Sc3GeTe2 [P-3m1] by WC => density of states within about 0.2 eV of the Fermi energy 0.423 states/eV per atom
Mg3CdCu2 [P4/mmm] by r2SCAN+SOC => density of states within about 0.2 eV of the Fermi energy 0.269 states/eV per atom
Ni6GeSi2 [P-6] by BEEF-vdW => density of states within about 0.2 eV of the Fermi energy 0.352 states/eV per atom
PtGe (platinum monogermanide) [R-3m] by DFT-PBEsol => density of states within about 0.2 eV of the Fermi energy 0.345 states/eV per atom, Fermi-surface average of v_F 10.12 10⁵ m/s, free-carrier plasma energy averaged over all directions 7.653 eV, intraband plasma frequency ω_p (E ∥ ab) 7.914 eV, unscreened plasma frequency along c 7.104 eV, orientationally averaged ρλ figure of merit 9.188 10⁻¹⁶ Ω m²